NaAlS2 (P-3m1) by PBEsol => B$_{0}$ 63 GPa
Hf4NbVC6 (C2/m) by PET-OMat-S (machine-learned potential) => B$_{0}$ 245 GPa
LuSc$_{2}$Co$_{3}$C$_{6}$ (C2) by MACE-MPA-0 (machine-learned potential) => B$_{0}$ 183 GPa
V$_{4}$AlZn$_{5}$ (P1) by PET-OMat-S (machine-learned potential) => B$_{0}$ 115 GPa
TaNb2V2N5 (P3m1) by PBEsol => B$_{0}$ 343 GPa
In4NAs2Bi (P3m1) by PET-MAD-S 1.6 (machine-learned potential) => B$_{0}$ 56 GPa
CaLaAgSe$_{3}$ (P2$_{1}$/m) by PET-OMat-S (machine-learned potential) => B$_{0}$ 46 GPa
CuCNTe (P6$_{3}$mc) by PBEsol+D3 => B$_{0}$ 46 GPa
NbRuGe (P$\bar{6}$m2) by PBEsol => B$_{0}$ 228 GPa
Mg$_{5}$S$_{4}$Se (R3m) by SevenNet-l3i5 (machine-learned potential) => B$_{0}$ 54 GPa
LaZrB$_{4}$ (P6/mmm) by LDA => B$_{0}$ 191 GPa
SrPdO$_{3}$ (Cmcm) by PBEsol => B$_{0}$ 151 GPa
RbCsI$_{2}$O$_{6}$ (Pm) by SevenNet-0 (machine-learned potential) => B$_{0}$ 18 GPa
Zn2Si2P2SbAs (C2) by PET-OMAD-S+D3(BJ) (machine-learned potential) => B$_{0}$ 80 GPa
MgGeP$_{2}$ (I$\bar{4}$2d) by r2SCAN => B$_{0}$ 72 GPa
La$_{2}$Y$_{2}$TeSe$_{3}$At$_{4}$ (Cm) by rVV10 => B$_{0}$ 25 GPa